Computed values

## amorphous phase of In-Ga-Zn-O with 1:1:2 cation stoichiometry, O atom (bonded to 3 In; 3.89 Å from the defect) at interstitial H (charge +1; as a hydroxyl; nearest metals Zn at 2.3 Å, Zn at 2.4 Å, Ga at 2.8 Å, Zn at 3.1 Å and Ga at 3.2 Å)
r2SCAN meta-GGA results
remark: such values missed their lab check; a learned potential made the glass
¹⁷O quadrupole coupling C_Q (eQV_zz/h): 4.48 MHz
asymmetry parameter of the nuclear quadrupole interaction: 0.40

## reaction MoCp2Cl2* → Mo(cyclo[CCHCHCHCH])CpCl2* + H* on Mo(110) precovered with 14.3 Zn per nm², 1.75 nm² cell
rev-vdW-DF2 results
remark: the barrier may be too high, as the path starts above the reactants' lowest state
transition-state C–H bond length for the bond being broken: 1.50 Å
abs(ν_imag) at the TS, rigid slab: 723 cm-1
net Bader charge of the adsorbate at the transition state: -0.81 e
ΔE_ZPE‡ for the forward reaction: -0.21 eV

## Sr5Zr4O13 (Cmc21)
r2SCAN+rVV10 with PBEsol's Born charges and ε∞ results
remark: not checked against measurements
static ε_r (at 0 K): 29

## Te-substituted BP (F-43m, P-site dopant fraction 6.25%, dopant concentration 2.7×10²¹ cm⁻³), periodic array of neutral dopants, at the undoped r2SCAN lattice, no spin-orbit coupling
r2SCAN meta-GGA results
remark: the same calculation in HSE06 missed its lab check
Fermi level position above the VBM: 1.798 eV
electron effective mass from the plasma frequency: 0.444 m₀
bare plasma energy: 2.88 eV